{"formula": "monoclinic Cu2GeS3", "case": "+0.5% biaxial strain in the (010) plane", "xc": "GGA-PBEsol", "lowest optical phonon frequency at Γ (imaginary shown as negative) [1/cm]": 66.95}
{"formula": "Mg3Cd3S2Se4", "sg": "P-3m1", "xc": "r²SCAN", "B0 [GPa]": 72}
{"formula": "CsCo2P2", "sg": "I4/mmm", "xc": "DFT-LDA", "remark": "doubtful: it includes the strain energy of another functional's geometry", "heat of formation [eV atom⁻¹]": -0.7}
{"formula": "AlGaN2", "sg": "Pmmn", "case": "at 8 GPa", "xc": "r²SCAN", "remark": "without LO-TO splitting", "top zone-centre optical mode [1/cm]": 732}
{"formula": "Ba2GaTaO6", "sg": "Fm-3m", "xc": "mBJ", "theoretical minimum direct band gap [eV]": 5.048}
{"formula": "TiHfS4", "sg": "Pmn2_1", "xc": "r²SCAN", "a-axis lattice constant [angstrom]": 4.935, "lattice constant b [angstrom]": 5.021, "lattice parameter c [angstrom]": 10.80, "ρ [g/cm³]": 4.400, "average nearest-neighbor distance [angstrom]": 2.359}
{"formula": "InCuNi2", "sg": "I4/mmm", "xc": "MS-B86bl", "electronic density of states near the Fermi level (within about 0.2 eV) [states/eV per atom]": 0.384, "mean carrier speed at the Fermi energy [10⁵ m/s]": 6.374}
{"formula": "PbHgCu2S4", "sg": "I-42m", "case": "+2% biaxial strain in the (001) plane, other dimensions held", "xc": "HSE", "remark": "without LO-TO splitting", "top zone-centre optical mode [1/cm]": 301}
{"formula": "GaSeI", "sg": "C2/m", "xc": "DFT-LDA", "volume [Å3/atom]": 30}
{"formula": "LaBaNO", "sg": "R3m", "case": "+0.5% biaxial strain in the (10-10) plane", "xc": "r²SCAN", "lowest optical phonon frequency at Γ (imaginary shown as negative) [1/cm]": 55.37}
{"formula": "quaternary Heusler SnNiCoMn", "case": "-1% biaxial strain in the (001) plane", "xc": "r²SCAN", "theoretical bandgap energy [eV]": 0.0}
{"formula": "RuNb5", "sg": "P4/mmm", "case": "+1.6% uniaxial strain along [100]", "xc": "GGA-PBEsol", "remark": "without LO-TO splitting", "top zone-centre optical mode [1/cm]": 248}
{"formula": "BaVN3", "sg": "Cmcm", "xc": "BLYP", "heat of formation [eV atom⁻¹]": -1.1}
{"formula": "Cu3AsSe4", "sg": "P-43m", "case": "at 0.5 GPa", "xc": "vdW-DF3-opt2", "volume [Å3/atom]": 21}
{"formula": "La2ScRhZn2", "sg": "I4/mmm", "xc": "HISS+SOC", "remark": "doubtful: the cell and its end members may not have kept one structure", "ΔH_mix relative to Sc3RhZn2 (P4/mmm) and La3RhZn2 (P4/mmm) [meV atom⁻¹]": 88.15}
{"formula": "GaInV10", "sg": "C2/m", "xc": "HSE", "theoretical bandgap energy [eV]": 0.0}